Calculated properties

A Cl–H defect pair (Cl_O–H_i) in corundum (aluminum(III) oxide) (charge +1, spin 1/2, about C1 symmetry, nucleus: O with 4 Al at 1.86 to 1.98 Å and 1 H at 2.03 Å, 2.03 Å from the atom with the most spin) was studied in HSE06 (remark: this charge is never the stable one), where its ¹⁷O principal hyperfine coupling constant (smallest in magnitude) equals -25.1 MHz, its ¹⁷O principal hyperfine coupling constant (middle by magnitude) equals -25.2 MHz, its principal component of A(¹⁷O) with the largest absolute value equals -52.8 MHz and its core correction A_1c to the ¹⁷O Fermi-contact hyperfine coupling equals 6.88 MHz.
Within HSE06, Fe on Si's site in α-quartz SiO2 (space group P3221) (charge -1, spin 5/2, about C2 symmetry, nucleus: O with 1 Si at 1.58 Å and 1 Fe at 1.83 Å, 1.83 Å from the atom with the most spin, mean of 2 alike) is found to have a ¹⁷O principal hyperfine coupling constant (smallest in magnitude) of -11.8 MHz, a ¹⁷O principal hyperfine coupling constant (middle by magnitude) of -14.0 MHz, a principal component of A(¹⁷O) with the largest absolute value of -18.3 MHz and a core correction A_1c to the ¹⁷O Fermi-contact hyperfine coupling of 4.09 MHz.
Within HSE06, Hf-site Au in monoclinic hafnium(IV) oxide (space group P2_1/c, monoclinic) (charge 0, spin 1/2, about C1 symmetry, nucleus: O with 1 Au at 1.98 Å and 2 Hf at 2.09 to 2.13 Å, 2.77 Å from the atom with the most spin) (remark: this charge is never the stable one) is found to have a ¹⁷O principal hyperfine coupling constant (smallest in magnitude) of -2.24 MHz, a ¹⁷O principal hyperfine coupling constant (middle by magnitude) of -2.34 MHz, a principal component of A(¹⁷O) with the largest absolute value of -12.3 MHz and a core correction A_1c to the ¹⁷O Fermi-contact hyperfine coupling of 2.57 MHz.
O-site C in monoclinic zirconium(IV) oxide (charge +1, spin 1/2, on the O site with 3 Zr at a mean 2.09 Å, about C1 symmetry, nucleus: O with 4 Zr at 2.12 to 2.30 Å, 2.6 Å from the atom with the most spin) was studied in HSE06 (remark: this charge is never the stable one), where its ¹⁷O principal hyperfine coupling constant (smallest in magnitude) equals -5.95 MHz, its ¹⁷O principal hyperfine coupling constant (middle by magnitude) equals -6.05 MHz, its principal component of A(¹⁷O) with the largest absolute value equals -15.4 MHz and its core correction A_1c to the ¹⁷O Fermi-contact hyperfine coupling equals 2.07 MHz.
Hf-site Cu in ordered Hf0.5Zr0.5O2 (space group Pc, monoclinic) (polar orthorhombic phase, Hf and Zr in alternate (001) planes, charge +1, spin 2, about C1 symmetry, nucleus: O with 1 Cu at 1.98 Å, 2 Zr at 2.14 to 2.34 Å and 1 Hf at 2.24 Å, 1.98 Å from the atom with the most spin) was studied in HSE06 (remark: this charge is never the stable one; a lower, rearranged state exists), where its ¹⁷O principal hyperfine coupling constant (smallest in magnitude) equals -5.81 MHz, its ¹⁷O principal hyperfine coupling constant (middle by magnitude) equals -6.08 MHz, its principal component of A(¹⁷O) with the largest absolute value equals -31.2 MHz and its core correction A_1c to the ¹⁷O Fermi-contact hyperfine coupling equals 6.96 MHz.
As on O's site in wurtzite ZnO (space group P63mc) (charge 0, spin 1/2, about Cs symmetry, nucleus: O with 4 Zn at 1.97 to 1.99 Å, 3.33 Å from the atom with the most spin, mean of 2 alike) was studied in HSE06, where its ¹⁷O principal hyperfine coupling constant (smallest in magnitude) equals -8.77 MHz, its ¹⁷O principal hyperfine coupling constant (middle by magnitude) equals -8.95 MHz, its principal component of A(¹⁷O) with the largest absolute value equals -24.9 MHz and its core correction A_1c to the ¹⁷O Fermi-contact hyperfine coupling equals 4.35 MHz.